Computed values

orthorhombic PdGe, (110) surface, 7.6 Å film by hybrid DFT (HSE06) (remark: doubtful: it includes the strain energy of another functional's geometry) → surface formation energy 1.27 J m-2
KLaNb2O6 in I-42m, (100) surface, 11.3 Å film by DFT (r2SCAN) → work function φ 2.80 eV
Sn2Ti2ZrSe10 in C2/m by DFT (r2SCAN) → calculated energy band gap 0.31 eV
Al3AgY4 in P4/mmm, (110) surface, 5.0 Å film by hybrid DFT (HSE06) → calculated energy band gap 0.00 eV
NiHf2Si2 in C2/m, (010) surface, 5.8 Å film by DFT (PBEsol) → density of states within about 0.2 eV of the Fermi energy 0.847 states/eV per atom
Ni6Pt5Fe in Immm by EAM (force field) → bulk elastic modulus 204 GPa
MoWTa2O11 in R3m, free-standing 2D crystal, 2 layers by optB88-vdW → energy of cleavage 0.69 J m-2
Ir3Ru in C2/m, neutral Ru monovacancy, 32-atom cell by DFT (r2SCAN) → mean outward relaxation of the nearest neighbours around the defect -0.009 Å, maximum host-atom displacement 0.034 Å
AlFe4W in F-43m by DFT (r2SCAN) → density of states within about 0.4 eV of the Fermi energy 0.604 states/eV per atom, spin polarisation near the Fermi level 22.30 %, largest local magnetic moment (spin contribution) 2.381 Bohr magnetons
La6AuGa in C2/m, Zn substituting for Au, 1 in 4 by hybrid DFT (HSE06) → ΔE_sub 0.80 eV
Sr6ZrO8 in Fm-3m by DFT (r2SCAN) → polycrystalline P-wave velocity 6.031 km s⁻¹, vt (polycrystal) 3.532 km s⁻¹, elastic-constant Debye temperature TD 449.1 K
3R delafossite CuYO2, Au substitutional on Cu, 1 in 7 by DFT (r2SCAN) → ΔE_sub 0.61 eV